Simulation summary

According to MACE-MPA-0+D3(BJ) (machine-learned potential), an isolated sheet of monoclinic BiSbS$_{3}$ (C2/m) (2 monolayers) has an energy of cleavage of 0.3 J/m2.

At the PBEsol level, the (110) surface of Fe2PtNi3 (P4/mmm) (7.3 Å film) shows a work function of 4.9 eV.